Computed values

Calculations on Ba2ZnO2Te [P4/mmm] with r²SCAN yield a net spin moment of 0.00 μB/atom.